First-principles data

compound	space group	functional	ΔE<sub>mix</sub> vs. R3m Ge<sub>3</sub>Si and R3m Sn<sub>3</sub>Si [meV per atom]
SnGe2Si	Cm	vdW-DF-C09	12.86